First-principles data

[r2SCAN+rVV10] fluorinated silicate glass (SiOF) containing 7 at.% F (Si36F8O68 cell), one H2O molecule, activated complex at the bottleneck of one simulation box, ring composition Si10O10, nearest atom of the unperturbed glass 2.37 Å from the center, minimum guest–host separation r(H···F) = 1.80 Å (remark: the glass is a bond-switching model): 7th highest harmonic frequency of the guest (host atoms fixed) = 190 cm-1, 8th highest harmonic frequency of the guest (host atoms fixed) = 110 cm-1
[r2SCAN+rVV10] amorphous Si4O5N2, one HCl molecule, at one cell's lowest site, centred 3.14 Å from the nearest atom of the undisturbed glass, closest contact H to O 1.89 Å, at rest (remark: a learned potential made the glass; for the intact gas, which may also react with the glass): harmonic wavenumber ν̃ of the highest-frequency guest mode in a rigid glass matrix = 2690 cm-1, 2nd largest harmonic wavenumber of the guest species with the host immobilized = 470 cm-1, rigid-host harmonic frequency ω of guest mode 3 (in descending order of frequency) = 380 cm-1, 4th highest harmonic frequency of the guest (host atoms fixed) = 110 cm-1, 5th highest harmonic frequency of the guest (host atoms fixed) = 90 cm-1, 6th highest harmonic frequency of the guest (host atoms fixed) = 70 cm-1
[r2SCAN+rVV10] organosilicate glass (SiCOH) with CH3/Si = 2/3 (Si27C18O45H54 model), one CH4 molecule, transition state with a closest contact of 2.15 Å between two H atoms, at the bottleneck of one cell, centered 1.77 Å from the nearest atom of the glass before insertion (remark: the glass is a bond-switching model; the gas only turns or shifts at the saddle; one of the path's saddles is unconfirmed, so the barrier may be too low; a lower path may be missing; the top is approximate, as no saddle converged): 13th highest harmonic frequency of the guest (host atoms fixed) = 180 cm-1
[r2SCAN+rVV10] Al2O3 in the amorphous state, one He atom, static, min.-energy site, 1 cell, d(center–nearest atom) = 2.52 Å in pristine glass, min. contact d(He···Al) = 2.58 Å (remark: a learned potential made the glass): harmonic wavenumber ν̃ of the highest-frequency guest mode in a rigid glass matrix = 260 cm-1, 2nd largest harmonic wavenumber of the guest species with the host immobilized = 240 cm-1, rigid-host harmonic frequency ω of guest mode 3 (in descending order of frequency) = 190 cm-1
[r2SCAN+rVV10] hydrogenated amorphous silicon-carbon alloy (a-SiC:H) with 42 at.% H (model composition Si40C44H60), one CH4 molecule, transition state with a closest contact of 1.77 Å between two H atoms, at the bottleneck of one cell, centered 1.52 Å from the nearest atom of the glass before insertion (remark: the glass is a bond-switching model; a lower path may be missing): harmonic wavenumber ν̃ of the highest-frequency guest mode in a rigid glass matrix = 3240 cm-1, 2nd largest harmonic wavenumber of the guest species with the host immobilized = 3200 cm-1, rigid-host harmonic frequency ω of guest mode 3 (in descending order of frequency) = 3160 cm-1, 4th highest harmonic frequency of the guest (host atoms fixed) = 3050 cm-1, 5th highest harmonic frequency of the guest (host atoms fixed) = 1550 cm-1, 6th highest harmonic frequency of the guest (host atoms fixed) = 1540 cm-1
[r2SCAN+rVV10] Si22C22O33H66 model of organosilicate glass (SiCOH) with a methyl-to-silicon ratio of 1, one CH4 molecule, transition state with a closest contact of 2.11 Å between two H atoms, at the bottleneck of one cell, centered 2.01 Å from the nearest atom of the glass before insertion (remark: the glass is a bond-switching model; what the saddle joins is unconfirmed; a lower path may be missing; the top is approximate, as no saddle converged): 13th highest harmonic frequency of the guest (host atoms fixed) = 150 cm-1, 14th highest harmonic frequency of the guest (host atoms fixed) = 120 cm-1
[r2SCAN+rVV10] hydrogen-containing amorphous carbon (36 at.% H, cell formula C96H54), one CH4 molecule, guest stationary in the most stable position of one cell, its centre 2.8 Å from the nearest atom of the empty glass, nearest guest–host pair H–H at 2.33 Å (remark: the glass is a bond-switching model): harmonic wavenumber ν̃ of the highest-frequency guest mode in a rigid glass matrix = 3120 cm-1, 2nd largest harmonic wavenumber of the guest species with the host immobilized = 3110 cm-1, rigid-host harmonic frequency ω of guest mode 3 (in descending order of frequency) = 3100 cm-1, 4th highest harmonic frequency of the guest (host atoms fixed) = 2980 cm-1, 5th highest harmonic frequency of the guest (host atoms fixed) = 1540 cm-1, 6th highest harmonic frequency of the guest (host atoms fixed) = 1540 cm-1
[r2SCAN+rVV10] glassy SiO2 of low density, one H2O molecule, single-cell bottleneck in a ring containing 7 silicon and 7 oxygen atoms, center-to-nearest-atom distance 2.38 Å in the pristine glass, closest approach 1.89 Å between H and O, evaluated at the transition state (remark: the glass is a bond-switching model; one of the path's saddles is unconfirmed, so the barrier may be too low; a lower path may be missing): harmonic wavenumber ν̃ of the highest-frequency guest mode in a rigid glass matrix = 3880 cm-1, 2nd largest harmonic wavenumber of the guest species with the host immobilized = 3750 cm-1, rigid-host harmonic frequency ω of guest mode 3 (in descending order of frequency) = 1580 cm-1, 4th highest harmonic frequency of the guest (host atoms fixed) = 490 cm-1, 5th highest harmonic frequency of the guest (host atoms fixed) = 350 cm-1, 6th highest harmonic frequency of the guest (host atoms fixed) = 270 cm-1